First-principles data

Compound	Space group	Method	Mean atomic volume [Å³ per atom]
YZn2Ge	Amm2	r²SCAN	18.6
FeNaO6I	No. 149	HSE	12.5